Computed values

1. porous organosilicate glass (SiCOH) with a CH3:Si ratio of 2:3 (Si27C18O45H54 model), reaction Si-O + HF → Si-F + H-O of one molecule with one Si-O bond, at one 1.63 Å bond picked as typical, with the attacked Si bonded to 3 O and 1 C, and the leaving O to 2 Si at an angle of 133° to the bond: rev-vdW-DF2 on r2SCAN+rVV10 geometries (remark: not checked against measurements; the glass is a bond-switching model) energy of the unreacted molecule adjacent to the bond vs. the isolated molecule and guest-free glass -0.41 eV
2. SiOₓ (amorphous, x = 1.75, cell formula Si40O70), reaction Si-Si + HF → Si-F + H-Si of one molecule with one Si-Si bond, at one 2.29 Å bond picked for a low transition state, with the attacked Si bonded to 3 O and 1 Si, and the leaving Si to 3 O and 1 Si at angles of 100°, 109° and 120° to the bond: rev-vdW-DF2 on r2SCAN+rVV10 geometries (remark: not checked against measurements; the glass is a bond-switching model) energy of the unreacted molecule adjacent to the bond vs. the isolated molecule and guest-free glass 0.27 eV
3. amorphous fluorinated silicon oxide (SiOF) with 7 at.% fluorine (simulation cell Si36F8O68), reaction Si-O + HCl → Si-Cl + H-O of one molecule with one Si-O bond, at one 1.59 Å bond picked as typical, with the attacked Si bonded to 1 F and 3 O, and the leaving O to 2 Si at an angle of 153° to the bond: r2SCAN on r2SCAN+rVV10 geometries (remark: not checked against measurements; the glass is a bond-switching model) energy of the unreacted molecule adjacent to the bond vs. the isolated molecule and guest-free glass -0.04 eV
4. hydrogenated amorphous silicon carbonitride (SiCN:H) with 39% H (modelled as Si36N22C28H54), reaction Si-CH3 + H2S → Si-SH + CH4 of one molecule with one Si-CH3 bond, at one 1.87 Å bond picked for a low transition state, with the attacked Si bonded to 1 N and 3 C, and the leaving C to 3 H and 1 Si at angles of 111°, 111° and 112° to the bond: r2SCAN on r2SCAN+rVV10 geometries (remark: not checked against measurements; the glass is a bond-switching model) energy of the unreacted molecule adjacent to the bond vs. the isolated molecule and guest-free glass 0.02 eV
5. a-SiC:H (42 at.% H, Si40C44H60), reaction Si-H + H2O → Si-OH + H2 of one molecule with one Si-H bond, at one 1.48 Å bond picked as typical, with the attacked Si bonded to H at 1.48, C at 1.92, C at 1.93 and C at 2.03 Å, and the leaving H to 1 Si: r2SCAN on r2SCAN+rVV10 geometries (remark: not checked against measurements; the glass is a bond-switching model) energy of the unreacted molecule adjacent to the bond vs. the isolated molecule and guest-free glass 0.00 eV
6. Al3O3N with an amorphous structure, reaction Al-O + H2O → Al-OH + H-O of one molecule with one Al-O bond, at one 1.74 Å bond picked for a low transition state, with the attacked Al bonded to 3 O and 1 N, and the leaving O to 3 Al at angles of 117° and 126° to the bond: PBE0-D3(BJ) on r2SCAN+rVV10 geometries (remark: not checked against measurements; a learned potential made the glass; other bonds change too; the search is unsure in glasses with a metal) energy of the unreacted molecule adjacent to the bond vs. the isolated molecule and guest-free glass -0.45 eV
7. HfSiO4 with an amorphous structure, reaction Hf-O + H2 → Hf-H + H-O of one molecule with one Hf-O bond, at one 1.94 Å bond picked for a low transition state and for a low product, with the attacked Hf bonded to 7 O, and the leaving O to 2 Hf at an angle of 122° to the bond: r2SCAN on r2SCAN+rVV10 geometries (remark: not checked against measurements; a learned potential made the glass; other bonds change too; the search is unsure in glasses with a metal) energy of the unreacted molecule adjacent to the bond vs. the isolated molecule and guest-free glass 0.47 eV
8. amorphous Y2O3, reaction Y-O + H2O → Y-OH + H-O of one molecule with one Y-O bond, at one 2.27 Å bond picked for a low product and as typical, with the attacked Y bonded to 7 O, and the leaving O to 4 Y at angles of 93°, 123° and 133° to the bond: rev-vdW-DF2 on r2SCAN+rVV10 geometries (remark: not checked against measurements; a learned potential made the glass; other bonds change too; the search is unsure in glasses with a metal) energy of the unreacted molecule adjacent to the bond vs. the isolated molecule and guest-free glass 0.56 eV
9. SiO2 with an amorphous structure, reaction Si-O + H2S → Si-SH + H-O of one molecule with one Si-O bond, at one 1.63 Å bond picked for a low transition state, with the attacked Si bonded to 4 O, and the leaving O to 2 Si at an angle of 117° to the bond: PBE0-D3(BJ) on r2SCAN+rVV10 geometries (remark: not checked against measurements; a learned potential made the glass) energy of the unreacted molecule adjacent to the bond vs. the isolated molecule and guest-free glass -0.26 eV
10. In2O3 with an amorphous structure, reaction In-O + H2O → In-OH + H-O of one molecule with one In-O bond, at one 2.02 Å bond picked for a low transition state, with the attacked In bonded to 6 O, and the leaving O to 3 In at angles of 98° and 138° to the bond: r2SCAN+rVV10 (remark: not checked against measurements; a learned potential made the glass; other bonds change too; the search is unsure in glasses with a metal) energy of the unreacted molecule adjacent to the bond vs. the isolated molecule and guest-free glass -0.41 eV
11. borophosphosilicate glass with a 3:2:14 molar ratio of boron to phosphorus to silicon (model composition Si28B6P4O75), reaction P-O + HF → P-F + H-O of one molecule with one P-O bond, at one 1.56 Å bond picked for a low transition state, with the attacked P bonded to 4 O, and the leaving O to 1 P and 1 Si at an angle of 147° to the bond: r2SCAN on r2SCAN+rVV10 geometries (remark: not checked against measurements; the glass is a bond-switching model) energy of the unreacted molecule adjacent to the bond vs. the isolated molecule and guest-free glass -0.27 eV
12. phosphosilicate glass (PSG) with P:Si = 1:8 (Si32P4O74 model), reaction P=O + H2O → P(OH)-OH of one molecule with one P=O bond, at one 1.46 Å bond picked as typical, with the attacked P bonded to 4 O, and the double bond's O to 1 P: PBE0-D3(BJ) on r2SCAN+rVV10 geometries (remark: not checked against measurements; the glass is a bond-switching model) energy of the unreacted molecule adjacent to the bond vs. the isolated molecule and guest-free glass -0.51 eV
13. hydrogen-free a-SiOC containing 9 at.% carbon (Si42C10O64 cell), reaction Si-C + NH3 → Si-NH2 + H-C of one molecule with one Si-C bond, at one 1.97 Å bond picked as typical, with the attacked Si bonded to 3 O and 1 C, and the leaving C to 4 Si at angles of 100°, 110° and 111° to the bond: r2SCAN on r2SCAN+rVV10 geometries (remark: not checked against measurements; the glass is a bond-switching model; other bonds change too) energy of the unreacted molecule adjacent to the bond vs. the isolated molecule and guest-free glass 1.67 eV
14. Si2N2O with an amorphous structure, reaction Si-N + HF → Si-F + H-N of one molecule with one Si-N bond, at one 1.75 Å bond picked for a low transition state, with the attacked Si bonded to 4 N, and the leaving N to 3 Si at angles of 115° and 154° to the bond: r2SCAN on r2SCAN+rVV10 geometries (remark: not checked against measurements; a learned potential made the glass) energy of the unreacted molecule adjacent to the bond vs. the isolated molecule and guest-free glass -0.23 eV
15. a-SiN:H with 20 at.% H (Si44N62H26 model), reaction Si-N + H2O → Si-OH + H-N of one molecule with one Si-N bond, at one 1.79 Å bond picked for a low transition state and for a low product, with the attacked Si bonded to 1 H and 3 N, and the leaving N to 1 H and 2 Si at angles of 109° and 136° to the bond: rev-vdW-DF2 on r2SCAN+rVV10 geometries (remark: not checked against measurements; the glass is a bond-switching model; includes a lasting rearrangement of the glass) energy of the unreacted molecule adjacent to the bond vs. the isolated molecule and guest-free glass -0.63 eV
16. a-SiBCN containing 8 at.% H (Si28B24N54C8H10 cell), reaction B-C + H2 → B-H + H-C of one molecule with one B-C bond, at one 1.64 Å bond picked for a low transition state, with the attacked B bonded to 1 N and 2 C, and the leaving C to 2 B and 2 Si at angles of 91°, 117° and 121° to the bond: PBE0-D3(BJ) on r2SCAN+rVV10 geometries (remark: not checked against measurements; the glass is a bond-switching model; this glass's gap and easiest reactions may be those of defects) energy of the unreacted molecule adjacent to the bond vs. the isolated molecule and guest-free glass -0.18 eV